PBEsol run on La9AlSn2 [P4/mmm], In substituting for Sn, 1 in 4 finished: density of states within about 0.4 eV of the Fermi level = 1.173 states/eV per atom
HSE06 run on TiNb₇ [I4/mmm], substitutional Zr on the Nb site (site 1 of 3), site fraction 1/28 finished: density of states within about 0.4 eV of the Fermi level = 1.239 states/eV per atom
r2SCAN run on Fe₂Si [P6̄2m], substitutional Co on the Fe site (13-fold site), site fraction 1/18 finished: density of states within about 0.4 eV of the Fermi level = 0.485 states/eV per atom, spin polarisation near the Fermi level = -63.68 %, net spin moment of the cell = 37.44 μB, largest spin moment on one atom = 2.593 μB
HSE06 run on Ti₄RhCo [P4/mmm] finished: density of states within about 0.4 eV of the Fermi level = 0.487 states/eV per atom, spin polarisation near the Fermi level = 9.10 %
r2SCAN run on Zr₅Ge₃ [P6₃/mcm] finished: density of states within about 0.4 eV of the Fermi level = 0.478 states/eV per atom
rev-vdW-DF2 run on Mg3Ga [Pmmn] (remark: doubtful) finished: density of states within about 0.4 eV of the Fermi level = 0.398 states/eV per atom
N12 run on Zr4Pt2NiPd [Pm] finished: density of states within about 0.4 eV of the Fermi level = 0.862 states/eV per atom
LDA run on Co₂GaGe [Fm3̄m], neutral Ge vacancy defect, 32-atom simulation cell finished: density of states within about 0.4 eV of the Fermi level = 0.659 states/eV per atom, spin polarisation near the Fermi level = 11.96 %, largest spin moment on one atom = 0.385 μB
r2SCAN+D3(BJ) run on tetragonal YC2 [I4/mmm], Ba substituting for Y, 1 in 8 finished: density of states within about 0.4 eV of the Fermi level = 0.251 states/eV per atom
HSE06 run on Zr₂PdSi₂ [Immm], neutral Pd vacancy defect, 35-atom simulation cell finished: density of states within about 0.4 eV of the Fermi level = 0.488 states/eV per atom
r2SCAN+SOC run on Ba₃CaMg [Cmcm], neutral Ca antisite on the Ba site (4-fold site), 30-atom simulation cell finished: density of states within about 0.4 eV of the Fermi level = 1.340 states/eV per atom
PBEsol run on BaAgAl₃ [I4mm], neutral Al vacancy defect (4-fold site), 25-atom simulation cell finished: density of states within about 0.4 eV of the Fermi level = 0.456 states/eV per atom
r2SCAN run on Cs2KCdF6 [C2/m], neutral F vacancy (4-fold site), 30-atom cell (remark: doubtful) finished: density of states within about 0.4 eV of the Fermi level = 0.507 states/eV per atom
r2SCAN run on Ir₄InSe₈ [I4̄m2], neutral native In interstitial, 26-atom simulation cell finished: density of states within about 0.4 eV of the Fermi level = 0.146 states/eV per atom
PBEsol run on Mg₅Zn₄Al₄ [P1̄], neutral Mg vacancy defect (4-fold site), 26-atom simulation cell finished: density of states within about 0.4 eV of the Fermi level = 0.384 states/eV per atom
r2SCAN run on Mn₃N₂ [I4/mmm], substitutional F on the N site, site fraction 1/16 finished: density of states within about 0.4 eV of the Fermi level = 0.349 states/eV per atom, spin polarisation near the Fermi level = -0.29 %, net spin moment of the cell = 0.110 μB, largest spin moment on one atom = 3.693 μB
v2-sregTM run on MgNi₄P₂ [P4₂/mnm], neutral Ni vacancy defect, 28-atom simulation cell finished: density of states within about 0.4 eV of the Fermi level = 0.558 states/eV per atom
HSE12s run on CaMg₄Sn₃ [P4/mmm] finished: density of states within about 0.4 eV of the Fermi level = 0.177 states/eV per atom
r2SCAN run on V₇Rh [Im3̄m], neutral vanadium vacancy defect (next to 2 Rh and 6 V), 32-atom simulation cell finished: density of states within about 0.4 eV of the Fermi level = 1.190 states/eV per atom
WC run on TaCoCuAl [P4mm] finished: density of states within about 0.4 eV of the Fermi level = 0.649 states/eV per atom
vdW-DF2 run on Ti₂MoPd [P4/mmm], substitutional W on the Mo site, site fraction 1/8 finished: density of states within about 0.4 eV of the Fermi level = 0.768 states/eV per atom
HISS run on Y₂Rh₃GaGe₄ [P4̄m2], substitutional Cd on the Ga site, site fraction 1/4 finished: density of states within about 0.4 eV of the Fermi level = 0.336 states/eV per atom
PBEsol+U run on Mg2VO4 [Fd-3m] finished: density of states within about 0.4 eV of the Fermi level = 0.350 states/eV per atom, spin polarisation near the Fermi level = 100 %, largest spin moment on one atom = 1.113 μB
WC run on Zr₇C₃N₄ [Cm], substitutional As on the N site (site 2 of 4), site fraction 1/12 finished: density of states within about 0.4 eV of the Fermi level = 0.262 states/eV per atom